{"compound": "AlCpI2 adsorbed on Al-terminated Ni2Al3(10-11)", "method": "RPBE//rev-vdW-DF2", "remark": "the same calculation in rev-vdW-DF2 missed its lab check on binding energies; an adsorbate's ring lies on the surface, and has nearly left its metal; some starts fell apart, so it may be short-lived", "adsorption free energy in the harmonic approximation at 200 °C and 10 Pa [eV]": 0.14, "adsorption free energy in the harmonic approximation at 300 °C and 10 Pa [eV]": 0.45, "adsorption free energy in the harmonic approximation at 400 °C and 10 Pa [eV]": 0.76}
{"compound": "reaction Al(CH3)3* → Al(CH3)2* + CH3* on Al/Ni-terminated NiAl(110) precovered with 3.0 (EtCp) per nm²", "system": "1.64 nm² cell", "method": "rev-vdW-DF2", "remark": "this method missed its lab check on clean surfaces' barriers; it may split as it lands; the saddle has no imaginary mode on a rigid slab; the layer rearranges into a higher form than its reference, and a lower one may exist", "transition-state energy relative to the adsorbed reactant [eV]": 0.91}
{"compound": "amorphous 1:3:2 indium-gallium-zinc oxide", "system": "H atom (neighbours Zn at 1.68 Å (which has 3 O), Zn at 1.72 Å (4 O); nearest O at 2.40 and 2.58 Å) at interstitial H (charge -1; as H on metal; nearest metals Zn at 1.7 Å, Zn at 1.7 Å, Ga at 2.6 Å, Ga at 3.0 Å and Zn at 3.6 Å)", "method": "LAK on r2SCAN geometries", "remark": "such values missed their lab check, which had only other elements; a learned potential made the glass; usually not the lowest form at this charge", "electric quadrupole coupling constant C_Q of the ²H nucleus [MHz]": 0.061, "electric-field-gradient (EFG) asymmetry η": 0.18}
{"compound": "the gas-phase dissociative electron attachment e⁻ + WCl5(NHtBu) → WCl4(NHtBu)⁻ + Cl", "method": "B2GP-PLYP-D3(BJ)//ωB97X-D3(BJ)", "remark": "not checked against measurements", "thermodynamic threshold energy at 0 K [eV]": -0.58}
{"compound": "SiF4 adsorbed on Si(110), with one H on each top Si atom", "system": "coverage 0.80 per nm², intact", "method": "RPBE-D3//r2SCAN+rVV10", "remark": "not checked against measurements", "adsorption energy (negative if bound) [eV]": -0.15}
{"compound": "α-quartz GeO2", "space_group": "P3121", "system": "interstitial H next to interstitial H, charge +1, spin 1/2, about C1 symmetry, nucleus: Ge with 4 O at 1.73 to 1.74 Å, 3.3 Å from the atom with the most spin", "method": "DD-PBE0 on HSE06 geometries", "remark": "this charge is never the stable one; the isotropic part lacks core polarization", "isotropic ⁷³Ge hyperfine constant [MHz]": -28.0, "⁷³Ge axial hyperfine parameter b (defined by A∥ = a + 2b) [MHz]": -1.21}
{"compound": "HfO2(-111) (monoclinic, hydroxylated, 2.3 terminal OH nm⁻² + 2.3 bridging OH nm⁻²)", "system": "C atom (in C8H10O2Ru; bonded to O and Ru; one of 2 alike) of the adsorbed product of the step Ru(dmbd)(CO)3 → Ru(dmbd)(CO)2* + CO (dmbd = 2,3-dimethylbutadiene), coverage 0.76 per nm²", "method": "r2SCAN ΔSCF on r2SCAN+rVV10 geometries", "remark": "its lab check passed, but had no case like this; the product may have lower forms", "binding energy Eb of the carbon 1s level with respect to the vacuum level of the surface without adsorbates (calibrated to one measured line) [eV]": 291.88}
{"compound": "amorphous 1:2:1 indium-gallium-zinc oxide", "system": "O atom (bonded to 1 In, 1 Ga and 2 Zn at 1.88 to 2.48 Å), defect-free, quenched sample 6", "method": "r2SCAN with semicore states", "remark": "such values missed their lab check; a learned potential made the glass; the sign means little, as η is near 1", "¹⁷O quadrupolar coupling constant C_Q [MHz]": 1.89}
{"compound": "gaseous RuO4", "system": "name: ruthenium tetroxide", "method": "binary-encounter-Bethe (BEB) theory on G0W0 levels//ωB97X-D3(BJ)", "remark": "not checked against measurements", "total electron-impact ionization cross section Q_ion(15 eV) [Å²]": 0.578, "total electron-impact ionization cross section Q_ion(20 eV) [Å²]": 2.33, "total electron-impact ionization cross section Q_ion(30 eV) [Å²]": 5.35, "total electron-impact ionization cross section Q_ion(50 eV) [Å²]": 8.49, "total electron-impact ionization cross section Q_ion(70 eV) [Å²]": 9.62, "total electron-impact ionization cross section Q_ion(100 eV) [Å²]": 10.0}
{"compound": "sapphire (alumina)", "system": "carbon dopant on an aluminum site next to an yttrium dopant on an aluminum site, charge +1, atom: Y with 6 O at 1.99 to 2.38 Å and 1 C at 3.12 Å, part of the defect", "method": "PBEsol ΔSCF on r2SCAN geometries", "remark": "such values missed their lab check, which had only other elements", "ΔEB(Y 3d) relative to Y_Al (q = 0) [eV]": 0.29}
{"compound": "ZrO2(-111) (monoclinic, fluorinated surface, 18.0 F/nm²)", "system": "ligand transfer F* + AlCl2(CH3) → Cl* + AlFCl(CH3), which hands Cl to a top Zr atom (originally bonded to 5 F and 3 O), 1.33 nm² cell", "method": "HSE06-D3(BJ)//r2SCAN+rVV10", "remark": "r2SCAN+rVV10 missed its lab check on barriers; a higher saddle may lie on the way; the barrier may be largely the molecule's release from another site; the starting site has a lower form; the surface is metastable, as it has a lower form", "E(TS) − E(adsorbed state) [eV]": 0.57, "transition-state energy vs. reactants at infinite separation [eV]": -1.01, "reverse barrier from the adsorbed products [eV]": 0.53}
{"compound": "C (carbon)", "space_group": "No. 227", "system": "nitrogen interstitial, net spin 1 μB at charge 0 and 0 μB at charge -1", "method": "DFT-r2SCAN", "remark": "such values missed their lab check", "E(q = 0, Req of q = -1) − E(q = 0, Req of q = 0) [eV]": 0.06, "S (q = 0, from the q = -1 geometry)": 0.64, "effective phonon energy at charge 0, 0/-1 configuration coordinate [meV]": 92, "E(q = -1, Req of q = 0) − E(q = -1, Req of q = -1) [eV]": 0.06, "S (q = -1, from the q = 0 geometry)": 0.63, "effective phonon energy at charge -1, 0/-1 configuration coordinate [meV]": 91}
{"compound": "ordered Ga0.875Al0.125As", "space_group": "No. 216", "system": "phosphorus dopant on a gallium site, an ordered alloy, on the 4a site with 4 As neighbours at a mean 2.46 Å", "method": "DFT-HSE06", "nearest-neighbour P–As distance, charge state 0 [angstrom]": 2.43, "distance of the P atom from the lattice site, charge 0 [angstrom]": 0.19}
{"compound": "rutile tin dioxide", "space_group": "No. 136", "system": "sulfur dopant on an oxygen site, net spin 0 μB at charge +6 and 1 μB at charge +5, in a metastable form at charge +5", "method": "HISS", "remark": "it has rearranged away from the named sites; one charge is never the lowest (negative U); the same atoms are lower as another defect; an unsure charge correction; one vibration describes it poorly; such values missed their lab check", "S (q = +6, from the q = +5 geometry)": 51, "effective phonon energy at charge +6, +6/+5 configuration coordinate [meV]": 61, "effective phonon energy at charge +5, +6/+5 configuration coordinate [meV]": 25}
{"compound": "gas-phase dissociation MoCl3(NCMe)⁻ (rearranged) → MoCl3⁻ + MeCN", "system": "NCMe: acetonitrile", "method": "ωB97M-V//ωB97X-D3(BJ)", "remark": "not checked against measurements; the ion may have a lower form", "E_diss at 0 K [eV]": 0.75}
{"compound": "zinc-blende AlAs", "space_group": "F-43m", "system": "vanadium (V, which isn't a vacancy) on Al's site, net spin 2 μB at charge 0 and 3 μB at charge -1", "method": "DFT-r2SCAN", "remark": "such values missed their lab check", "E(q = 0, Req of q = -1) − E(q = 0, Req of q = 0) [eV]": 0.19, "S (q = 0, from the q = -1 geometry)": 10, "effective phonon energy at charge 0, 0/-1 configuration coordinate [meV]": 17, "E(q = -1, Req of q = 0) − E(q = -1, Req of q = -1) [eV]": 0.17, "S (q = -1, from the q = 0 geometry)": 9.3, "effective phonon energy at charge -1, 0/-1 configuration coordinate [meV]": 16}
{"compound": "third intermediate in the aqueous cleavage of the Si-Si bond of SiF2-Si on an edge of a ten-atom cage cut from silicon and capped with H, as on a (100) face (a cluster model of silicon) by F⁻ with NH4⁺", "system": "3 further explicit waters, etchant at 1 mol/L, its parts already together, associative path; at this point: with the bond broken and a new group on the center", "method": "ωB97M-V/SMD//B3LYP-D4", "IAO charge on the central Si atom [e]": 1.66, "partial charge on the leaving silicon from intrinsic atomic orbital analysis [e]": -0.40, "WBI of the newly formed Si–O bond": 0.42}
{"compound": "C2H5(ads) → C2H4(ads) + H(ads) on C54-TiSi2(131) (Si/Ti termination, a < b < c)", "method": "harmonic transition-state theory on RPBE//rev-vdW-DF2", "log10 of the forward rate coefficient in s⁻¹ at 200 °C": 7.5, "log10 of the forward rate coefficient in s⁻¹ at 300 °C": 8.6, "log10 of the forward rate coefficient in s⁻¹ at 400 °C": 9.3, "log10 of the backward rate constant in site⁻¹ s⁻¹ at 300 °C and unit coverages": 10.6}
{"compound": "Br-doped 2H-MoTe2 (P63/mmc) with 1% of Te sites substituted (2.6×10²⁰ cm⁻³)", "system": "bulk layered crystal, periodic array of neutral dopants, at the undoped r2SCAN+rVV10 lattice, site symmetry m, no spin-orbit coupling", "method": "TASK on r2SCAN+rVV10 geometries", "remark": "not checked against measurements; another form is close in energy, and other methods may prefer it; one dopant per cell can't show mixed charge states", "number of free carriers per dopant atom in the host bands": 0.00}
{"compound": "TiO2 (bulk)", "space_group": "I41/amd", "system": "etch reaction TiO2(s) + 4 Htfac(g) → Ti(tfac)4(g) + 2 H2O(g) (tfac = trifluoroacetylacetonate)", "method": "r2SCAN+rVV10", "energy change of the overall reaction per etched atom [eV]": 0.38}
{"compound": "Mo(110)/a-SiO2/Mo(110) stack with 1.8 extra O atoms per nm²", "system": "O atom (bonded to 1 B at 1.39 Å, 1 Si at 1.64 Å and 1 Mo at 2.38 Å; bonded to the added B; 2.3 Å into the amorphous SiO2 from the electrode's outer plane) at interstitial B (1.7 Å into the amorphous SiO2 from the electrode's outer plane) in a stack", "method": "PBEsol ΔSCF on r2SCAN geometries", "remark": "atoms' shifts narrowly missed their lab check; one small model of the interface; the stack has a lower, rebuilt form; includes a wider rearrangement of the stack; the oxide's binding energies are probably too high", "O 1s core-electron binding energy (CEBE) from the Fermi level, with one-line calibration to experiment [eV]": 532.51}
{"compound": "amorphous In-Ga-Zn oxide (In:Ga:Zn = 3:2:1)", "system": "18 O atoms (those within 4 Å of the defect) at an O vacancy with one H 2.3 Å away (charge -1; as H on metal; the missing O was bonded to 2 In and 2 Ga; the metals nearest to the vacant site are In at 1.8 Å, Ga at 2.2 Å, In at 2.4 Å, Ga at 2.4 Å and In at 2.8 Å)", "method": "DFT-r2SCAN", "remark": "not checked against measurements; a learned potential made the glass; metals trap two of the electrons, and in HSE06 such forms are almost never as stable as charge +1; without the cell's charged background, about 0.2 eV higher per unit of positive charge", "mean initial-state ΔEB(O 1s) relative to the same atoms with no defect [eV]": 0.14}
{"compound": "AlN (aluminum nitride)", "system": "gallium dopant on an aluminum site next to a lithium dopant on an aluminum site, charge +1, spin 3/2, about Cs symmetry, nucleus: Al with 4 N at 1.87 to 1.90 Å, 1.9 Å from the atom with the most spin, mean of 2 alike", "method": "DD-PBE0 on HSE06 geometries", "remark": "the isotropic part lacks core polarization", "isotropic ²⁷Al HFCC [MHz]": -9.01, "²⁷Al anisotropic hyperfine constant b (A∥ = a + 2b) [MHz]": 0.40}
{"compound": "reaction AlH(CH3)2* → AlH(CH3)* + CH3* on Al-terminated γ-TiAl(110) precovered with 7.3 I per nm²", "system": "1.37 nm² cell", "method": "harmonic transition-state theory on RPBE//rev-vdW-DF2", "remark": "the surface itself rearranges; the layer rearranges into a lower form than its reference; an adsorbed state may be short-lived; the layer has a lower arrangement that the search missed; the barrier may be too high, as the path starts above the reactants' lowest state; counts from the reactant's rearranged layer; the top may be too high, as its layer is in a higher form than the reactant's; the search may have missed a lower arrangement of the layer; may include a further rebuilding of the surface; no saddle was found on the path", "log10 of the forward rate coefficient in s⁻¹ at 200 °C": -3.5, "log10 of the forward rate coefficient in s⁻¹ at 300 °C": -0.6, "log10 of the forward rate coefficient in s⁻¹ at 400 °C": 1.5}